DFT results

1. MgCdZnSe3 (P3m1), neutral cadmium-on-zinc antisite defect (site 2 of 2), 48-atom cell, from the pure elements: r2SCAN+SOC (remark: doubtful: it includes the strain energy of another functional's geometry) defect formation energy 0.06 eV